DFT results

Crystal & Symmetry & System & Theory & Remark & Result \\
\hline
Si$_5$C$_2$Ge$_3$ & No. 8 & point defect P$_{C}$ (site 1 of 2), sublattice concentration 1/6 & DFT-PBEsol & doubtful & lattice constant c 15.15 Å \\
ZrN & - & thin film exposing the (10-10) face, slab thickness of about 11 Å & DFT (LDA) & - & work function 4.21 eV \\
Ba$_2$ZrHfO$_6$ & No. 123 & neutral point defect V$_{Ba}$, 30 atoms per supercell, pure elements as reference & DFT-PBE & doubtful: it includes the strain energy of another functional's geometry & formation energy 8.63 eV \\
Pb$_6$SSe$_5$ & No. 10 & point defect In$_{Pb}$ (site 2 of 4), 8.33% In doping & DFT-PBE & - & lattice constant a 7.541 Å; lattice constant b 4.355 Å; lattice constant c 10.67 Å; mean distance from the doped site to its 6 nearest neighbours 3.027 Å; change in volume per atom -1.202 % \\
Fe3Ni2 & I4/mmm & - & EAM (force field) & - & volume 11.4 Å³ per atom \\
YHfZr$_2$ & No. 156 & neutral point defect Zr$_{Y}$ (site 1 of 3), 48 atoms per supercell, pure elements as reference & DFT-PBE & - & formation energy -0.25 eV \\
HfZr$_2$Ti$_2$N$_5$ & No. 12 & neutral point defect Hf$_{Zr}$, 30 atoms per supercell, pure elements as reference & DFT-PBEsol & - & formation energy 0.02 eV \\
LaAu & No. 221 & - & DFT-PBE & - & density of states within about 0.2 eV of the Fermi level 0.928 states/eV per atom; mean Fermi velocity 5.695 10⁵ m/s \\
HgMnO$_3$ & No. 221 & neutral point defect Hg$_{Mn}$, supercell size: 40 atoms & DFT-PBE & doubtful & density of states within about 0.4 eV of the Fermi level 0.406 states/eV per atom; spin polarisation near the Fermi level 54.79 % \\
WSTe & No. 156 & point defect P$_{Te}$ (site 1 of 4), sublattice concentration 1/12 & DFT-PBE & doubtful & density of states within about 0.4 eV of the Fermi level 0.181 states/eV per atom \\
Ga$_4$Se$_3$S & No. 8 & isolated sheet, thickness of 2 layers & DFT (LDA) & doubtful & ionization potential 5.47 eV \\
Hf$_2$CSi & No. 31 & (100) slab, t$_{film}$ = 9.6 Å & DFT-PBE & doubtful: it includes the strain energy of another functional's geometry & surface energy 1.91 J/m² \\